Computed values

With r2SCAN+rVV10//rev-vdW-DF2, we obtain for CH3C(CH)(CH3)NH2 adsorbed on Mo(110) (remark: the same calculation in rev-vdW-DF2 missed its lab check) a formation energy E_f with respect to gaseous CH4, NH3 and H2 of 1.71 eV.
Calculations on Ti(CH3CH(CH3)O)3(NH) adsorbed on N/Ti-terminated TiN(100) with rev-vdW-DF2 (remark: this method missed its lab check) yield a formation energy referenced to solid Ti and gas-phase CH4, H2O, NH3 and H2 of -0.47 eV.
With rev-vdW-DF2, we obtain for the cyclic adsorbate CH(SiI)CHCHCHCH on the silicon-terminated (011) facet of RhSi (MnP-type phase, lattice constants b < a < c) (remark: this method missed its lab check) a ΔE_form (ref. HI(g), SiH4(g), CH4(g), H2(g)) of 2.66 eV.
With optB88-vdW//rev-vdW-DF2, we obtain for Cp adsorbed on Rh(111) precovered with 4.0 CO per nm² (in-plane cell area 1.01 nm²) (remark: the same calculation in rev-vdW-DF2 missed its lab check on clean surfaces) a formation energy referenced to gas-phase CH4 and H2 of 3.38 eV and an adsorption energy penalty vs. the clean surface (positive = weaker binding) of -0.32 eV.
Calculations on Cl_i in a-In-Ga-O (In:Ga = 2:1) (position occupied in the -1 charge state by chloride, with In–Cl bond distances of 2.44 and 2.74 Å, ε_F at the CBM, Cl chemical potential taken from ½Cl2) with DFT (r2SCAN) (remark: a learned potential made the glass; not checked against measurements; one site in one model; includes a lasting rearrangement of the glass) yield a formation energy in charge state -1 of -0.70 eV.
With RPBE//rev-vdW-DF2, we obtain for P2/Ir(111) (remark: the same calculation in rev-vdW-DF2 missed its lab check) a formation energy referenced to gas-phase PH3 and H2 of -2.69 eV.
Calculations on O vacancy in the vicinity of the a-InGaZn4O7/a-Al2O3 interface (layer: amorphous Al2O3, distance from interface 2: 3.0 Å, bonded atoms: 3 Al, Fermi level: VBM of a-InGaZn4O7, reference: O2 molecules) with hybrid DFT (HSE06) (remark: one site in one model; not checked against measurements) yield a defect formation energy in charge state +1 of 3.86 eV and a defect formation energy in charge state 0 of 6.40 eV.
Calculations on Ta(NH)Br* on the N-terminated ε-TaN(10-11) surface with r2SCAN+rVV10//rev-vdW-DF2 (remark: the same calculation in rev-vdW-DF2 missed its lab check) yield a formation energy taking Ta(s), HBr(g), NH3(g) and H2(g) as the reference states of -3.58 eV.
Calculations on interstitial O near the interface of amorphous SiO2 on amorphous InGaZnO4 (1.7 Å into the amorphous InGaZnO4 from interface 2, bonded to 1 O at charge +2, bonded to 1 Ga + 1 In + 1 Zn at charge -2, Fermi level at the VBM of amorphous InGaZnO4, against O2 molecules) with DFT (r2SCAN) (remark: one site in one model; not converged with the cell's size; not checked against measurements) yield a defect formation energy in charge state -1 of 2.22 eV and a defect formation energy in charge state -2 of 2.91 eV.
Calculations on SiF2CH3 on the Mo/Si-terminated (110) surface of tetragonal MoSi2 with RPBE//rev-vdW-DF2 (remark: the same calculation in rev-vdW-DF2 missed its lab check) yield a ΔE_form (ref. CH4(g), SiH4(g), HF(g), H2(g)) of -2.35 eV.
With HISS, we obtain for substitutional N at the O site in amorphous InGaZnO4 quenched at 270 K/ps (O site with Ga–O = 1.89 Å and Zn–O = 2.04, 2.04, 2.10 Å before defect formation, E_F = E_CBM, chemical potentials from ½N2 and ½O2) (remark: a learned potential made the glass; not checked against measurements, and a related check on crystals missed; one site in one model; may include the glass's own relaxation) a formation energy in charge state +1 of 6.14 eV and a formation energy in charge state -1 of 3.86 eV.
Calculations on Ir(CH2CHCH2)(CH2CHCH) adsorbed on the Al/Ir-terminated IrAl(110) surface with r2SCAN+rVV10//rev-vdW-DF2 (remark: the same calculation in rev-vdW-DF2 missed its lab check) yield a formation energy w.r.t. Ir(s) + CH4(g) + H2(g) of 5.38 eV.
Calculations on one extra H2O molecule (intact or dissociated into two OH groups) in amorphous In-Ga-Zn-O (In:Ga:Zn = 2:1:1) (at a site beside a void where it rests at charge 0 as two hydroxyls, with O bonded to In at 2.15 Å, In at 2.18 Å, In at 2.45 Å, and O bonded to Zn at 1.95 Å, In at 2.11 Å, Fermi level at the conduction band minimum, against water vapour) with DD-PBE0 (remark: a learned potential made the glass; not checked against measurements, and a related check on crystals missed; without dispersion; one site in one model) yield a formation energy in charge state 0 of -0.67 eV.
Calculations on an N vacancy near the interface of SiO2 on the polar faces of GaN (5.9 Å into the GaN from interface 2, the N face, (000-1), of GaN against SiO2, at a site bonded to 4 Ga, Fermi level at the VBM of GaN, against N2 molecules) with HISS (remark: one site in one model; not checked against measurements) yield a defect formation energy in charge state +2 of 0.33 eV, a defect formation energy in charge state +1 of 1.09 eV, a defect formation energy in charge state 0 of 4.62 eV and a defect formation energy in charge state -1 of 8.22 eV.
Calculations on Mo(HF)(NH)F4 adsorbed on Mo/N-terminated β-Mo2N(001) with optB88-vdW//rev-vdW-DF2 (remark: the same calculation in rev-vdW-DF2 missed its lab check; a bond is so stretched that an adsorbate may be little more than its pieces; some starts fell apart, so it may be short-lived) yield a formation energy taking Mo(s), HF(g), NH3(g) and H2(g) as the reference states of -4.80 eV.
With DFT (r2SCAN), we obtain for one N atom replacing one O atom in amorphous Ga-Zn oxide (Ga:Zn atomic ratio 5:1) (O site, d(O–Ga) = 1.84, 1.86 Å and d(O–Zn) = 2.03 Å in the pristine structure, E_F = E_CBM, chemical potentials from ½N2 and ½O2) (remark: a learned potential made the glass; not checked against measurements, and a related check on crystals missed; a single hole may be bound too weakly; one site in one model) a formation energy in charge state 0 of 4.49 eV.
Calculations on Co(cyclo[CCHCHCHCH])Cp adsorbed on Al/Co-terminated CoAl(110) with rev-vdW-DF2 (remark: this method missed its lab check) yield a formation energy w.r.t. Co(s) + CH4(g) + H2(g) of 9.97 eV.
Calculations on H(ads) on Al3Sc(111), Al/Sc-terminated with optB88-vdW//rev-vdW-DF2 (remark: the same calculation in rev-vdW-DF2 missed its lab check) yield a ΔE_form, H2(g) reference of -0.43 eV.
With optB88-vdW//rev-vdW-DF2, we obtain for Ru(CH2CHCHCH)(PhEt) adsorbed on Ru(10-11) (PhEt: ethylbenzene) (remark: the same calculation in rev-vdW-DF2 missed its lab check) a formation energy w.r.t. Ru(s) + CH4(g) + H2(g) of 8.78 eV.
Calculations on a-InGaZnO (In:Ga:Zn = 2:3:1) with one O atom replaced by Cl (O site, d(O–Ga) = 1.84, 1.85 Å and d(O–In) = 2.16 Å in the pristine structure, E_F = E_CBM, chemical potentials from ½Cl2 and ½O2) with DFT (r2SCAN) (remark: a learned potential made the glass; not checked against measurements; one site in one model; the ion has left its site, so it's more like an interstitial near a neutral vacancy) yield a formation energy in charge state -1 of 3.01 eV.
Calculations on O vacancy in the vicinity of the a-InGaZnO4/a-Al2O3 interface (site with 2 Ga and 1 Zn neighbors in amorphous InGaZnO4, 2.4 Å away from interface 1, electron chemical potential at the a-InGaZnO4 VBM, with respect to O2 molecules) with DFT (r2SCAN) (remark: one site in one model; not checked against measurements) yield a defect formation energy in charge state +1 of 2.60 eV and a defect formation energy in charge state 0 of 4.06 eV.
Calculations on one F atom replacing one O atom in amorphous In-Zn oxide (In:Zn atomic ratio 1:5) (averaged over sites, Fermi level at E_C, chemical potentials from ½F2 and ½O2) with HSE06 (relaxed in HSE06) (remark: a learned potential made the glass; not checked against measurements; some of its traps are shallow in r2SCAN, and may ionise in a larger cell) yield a formation energy in charge state -1 of 0.70 eV.
With rev-vdW-DF2, we obtain for star-C4 adsorbed on Co/Si-terminated CoSi(100) (star-C4: three bare carbon atoms around a fourth) (remark: this method missed its lab check) a formation energy referenced to gas-phase CH4 and H2 of 8.19 eV.
With HISS, we obtain for Cl_i in a-In-Ga-O (In:Ga = 1:1) (site where it sits as a chloride ion in charge state -1, Cl bonded to Ga at 2.24 Å and In at 2.49 Å, E_F at the CBM, relative to ½Cl2) (remark: a learned potential made the glass; not checked against measurements; one site in one model) a formation energy in charge state -1 of -0.90 eV.